Cs2SnGe3O9 (P63/m), (10-11) surface; DFT (r2SCAN) (remark: may be polar); γ$_{surf}$: 1.15 J/m2
(100) cubic La$_3$SiCl$_3$ surface (I4$_1$32, no. 214); DFT (r2SCAN); γ$_{surf}$: 0.51 J/m2
(101) tetragonal ErPt$_2$Si$_2$ surface (P4/nmm, no. 129); DFT (r2SCAN); γ$_{surf}$: 1.47 J/m2
(110) monoclinic WNi surface (P2$_1$/m, no. 11), NM calculation; DFT (r2SCAN); γ$_{surf}$: 3.08 J/m2
(010) orthorhombic Sc$_2$GaAs surface (Cmcm, no. 63); r2SCAN+rVV10; γ$_{surf}$: 0.98 J/m2
(101) triclinic Zr$_4$Mo$_7$SeO$_{32}$ surface (P1, no. 1); DFT (r2SCAN); γ$_{surf}$: 0.64 J/m2
(021) monoclinic VSe$_2$I$_2$ surface (C2/m, no. 12); DFT (r2SCAN); γ$_{surf}$: 0.05 J/m2
Te2SeO7 (Pmn21), (010) surface; r2SCAN+D4; γ$_{surf}$: 0.33 J/m2
(001) orthorhombic Ta$_3$Ru$_3$Pt$_2$ surface (Pmmm, no. 47); DFT (r2SCAN); γ$_{surf}$: 2.83 J/m2
(201) orthorhombic YNi$_2$Ga surface (Pnma, no. 62), NM calculation; r2SCAN+rVV10; γ$_{surf}$: 1.75 J/m2
(11-20) rhombohedral Bi$_6$MoO$_{12}$ surface (R-3, no. 148); DFT (r2SCAN); γ$_{surf}$: 0.29 J/m2
(10-10) hexagonal ReRu$_3$ surface (P6$_3$/mmc, no. 194); DFT (r2SCAN); γ$_{surf}$: 3.03 J/m2
(20-21) hcp Y surface (P6$_3$/mmc, no. 194); DFT (r2SCAN); γ$_{surf}$: 1.03 J/m2
NaTmTe2 (R-3m), (10-14) surface; r2SCAN+rVV10; γ$_{surf}$: 0.46 J/m2
MgHg3S4 (P-43m), (210) surface; r2SCAN+rVV10; γ$_{surf}$: 0.45 J/m2
(310) cubic Mn$_3$InN surface (Pm-3m, no. 221); DFT-PBEsol; γ$_{surf}$: 1.92 J/m2
(211) pyrochlore Bi$_2$Ru$_2$O$_7$ surface; DFT (r2SCAN); γ$_{surf}$: 1.03 J/m2
Sr2Si5N8 (Pmn21), (100) surface; DFT (r2SCAN); γ$_{surf}$: 1.98 J/m2
(13-1) monoclinic SnSi$_{23}$Se$_{48}$ surface (C2, no. 5); r2SCAN+rVV10; γ$_{surf}$: 0.14 J/m2
(001) triclinic Li$_{15}$AgTa$_{16}$O$_{48}$ surface (P-1, no. 2); DFT (r2SCAN) (remark: may be polar); γ$_{surf}$: 0.83 J/m2
Ni₂TbSi₂ (001) surface (I4/mmm, tetragonal), without spin polarization; DFT (r2SCAN); γ$_{surf}$: 1.88 J/m2
(411) tetragonal Al$_8$Ge surface (I4/mmm, no. 139); DFT (r2SCAN); γ$_{surf}$: 0.92 J/m2
Ir32In15B32P (C2/m), (110) surface; DFT (r2SCAN); γ$_{surf}$: 1.19 J/m2
Y3InN (Pm-3m), (110) surface; DFT (r2SCAN); γ$_{surf}$: 1.46 J/m2